First-principles data

According to DFT (r2SCAN), fluorite-type PtAl2 [Fm-3m] has a density of 8.04 g/cm³, a cohesive energy of 5.25 eV/atom and a states at Fermi level of 0.38 per eV per atom. Experimentally, it has a density of 7.963 g/cm³ (X-ray).
At the DFT (r2SCAN) level, MoSi2-type Al2Os shows a volume of 13.8 Å³ per atom.
At the G0W0 from HSE06 with spin-orbit coupling level, rhombohedral antimony(III) selenide (start: HSE06) shows a margin of the class by G0W0 of 0.07 eV and an inversion energy by G0W0 (negative if inverted) of 0.07 eV.
At the r2SCAN+rVV10 level, stannite CCdTS [I-42m, No. 121] shows an energy of formation of -0.53 eV per atom.
According to r2SCAN+rVV10, the (132) surface plane of MgCd4S5 (magnesium cadmium sulfide) [I-4, No. 82] has a surface energy of 0.62 J/m².
At the hybrid DFT (HSE06) level, WP6F18 [R-3, No. 148] shows a calculated band gap of 5.48 eV.
According to DFT (r2SCAN), the (10-17) surface plane of KErO2 (potassium erbium oxide) [R-3m, No. 166] has a surface energy of 0.79 J/m².
At the HSEsol level, Mg3Te2Se2 [P21/c] shows a volume of 27.5 Å³ per atom.
According to DFT (r2SCAN), Ti4Ru3 intermetallic [I4/mmm, No. 139] has a spin polarisation of the current, negative for the minority spin of 0.00 %, a lowest plasma frequency of any direction of 2.78 eV, a highest plasma frequency of any direction of 4.40 eV, a resistivity times mean free path of 14.5 10⁻¹⁶ Ω m², a resistivity times mean free path, along the best axis of 11.9 10⁻¹⁶ Ω m² and a resistivity times mean free path, along the worst axis of 26.4 10⁻¹⁶ Ω m².
At the r2SCAN+D4 level, a (0001)-oriented 2H-vanadium ditelluride surface shows a surface energy of 0.15 J/m².
At the r2SCAN+rVV10 level, In3Se4 [P-3m1] shows a density of 5.42 g/cm³, an energy above competing phases of 81 meV/atom, a cohesive energy of 3.27 eV/atom and a states at Fermi level of 0.46 per eV per atom.
At the r2SCAN with the gap of HSE06, with independent particles level, BiSnPtIr2Hf2ScTe [Cm, No. 8] shows a film's extinction coefficient k at 365 nm of 2.40 and a film's refractive index n at 365 nm of 4.06.
According to DFT (r2SCAN), Cs4BiSb3 [P-1] has a lattice thermal conductivity along a at 300 K by the Boltzmann equation in r2SCAN of 0.29 W/(m K), a lattice thermal conductivity along b at 300 K by the Boltzmann equation in r2SCAN of 0.44 W/(m K), a lattice thermal conductivity along c at 300 K by the Boltzmann equation in r2SCAN of 0.32 W/(m K), a free path beyond which half of the heat is carried at 300 K by the Boltzmann equation in r2SCAN of 11.4 nm, a mean lattice thermal conductivity with one isotope of each element at 300 K by the Boltzmann equation in r2SCAN of 0.34 W/(m K) and a share of the heat-carrying phonons' scattering that is by four-phonon collisions at 300 K by the Boltzmann equation in r2SCAN of 11.0 %.
At the DFT (r2SCAN) level, LuScAl2O6 (lutetium scandium aluminum oxide) [P2_1/m, No. 11] shows a bulk modulus of 225 GPa.
According to Boltzmann equation in r2SCAN, ZnGe5As2 [P-4m2] (temperature: 150) (remark: without scattering by electrons) has a mean lattice thermal conductivity at 150 K by the Boltzmann equation in r2SCAN of 62.80 W/(m K), a lattice thermal conductivity in its worst direction at 150 K by the Boltzmann equation in r2SCAN of 50.28 W/(m K) and a ratio of the best direction's lattice thermal conductivity to the worst's at 150 K by the Boltzmann equation in r2SCAN of 1.37.
At the an independent-particle absorption spectrum with spin-orbit coupling (r2SCAN, with HSE06's shift) level, MgBe7Te8 [C2] (gap: HSE06, wavelength: 635, thickness: 500) shows a calculated height of the onset of absorption above the band gap with spin-orbit coupling of 1.25 eV, a refractive index at 635 nm with spin-orbit coupling of 2.70 and a birefringence at 635 nm with spin-orbit coupling of 0.004.
At the DFT (r2SCAN) level, BeGa2O4 [Pnma] shows a volume of 10.9 Å³ per atom.
According to DFT (r2SCAN), Al7Si (aluminum silicide) [Fm-3m, No. 225] has a bulk modulus of 91 GPa.
According to r2SCAN+rVV10, NdBiBr [P4/nmm] has a shear modulus of 10 GPa and a Young's modulus of 28 GPa.
According to DFT (r2SCAN), Sc4S3 (scandium sulfide) [Cmmm, No. 65] has a London penetration depth without defects of 79 nm, a coherence length without defects in r2SCAN, with any correction for spin-orbit coupling of 2585 nm, a product of λ and the phonons' mean square energy in r2SCAN, with any correction for spin-orbit coupling of 220 meV² and a logarithmic mean energy of the phonons that couple in r2SCAN, with any correction for spin-orbit coupling of 20.9 meV.
According to r2SCAN's bands fitted to HSE06's (with spin-orbit coupling), BaMg2Sb2 (barium magnesium antimonide) [P-3m1, No. 164] (temperature: 300, bands: hse06, carriers: electrons, doping: 19) has a band gap of the bands used, in HSE06 with spin-orbit coupling of 1.15 eV.
According to r2SCAN+rVV10, TiWO4 [C2/m] has a volume of 10.6 Å³ per atom.
At the DFT (r2SCAN) level, lithium metaborate [Pbcm, No. 57] shows a net moment of 0.00 μB per atom.
At the DFT (r2SCAN) level, a (110)-oriented RuAsP surface [Pmn2_1, No. 31] shows a surface energy of 1.49 J/m².